ordered Si₀.₅Ge₀.₃₇₅Sn₀.₁₂₅ in Cm, monoclinic, uniaxially strained by +2.4% along [010], zero transverse strain; PBE; energy difference ΔE with respect to the unstrained lattice 5.616 meV atom⁻¹; longitudinal stress in uniaxial tension (+) or compression (−) 3.177 GPa
Sr2PbMnO6 in P-3m1; PBEsol (remark: not the ground state); reciprocal of the direction-averaged inverse hole effective mass 2.683 m₀; VRH shear modulus G 29.77 GPa; Hill Young's modulus EH 77.13 GPa; single-crystal elastic constant C11 111.9 GPa; single-crystal elastic constant C12 33.97 GPa; single-crystal elastic constant C13 19.18 GPa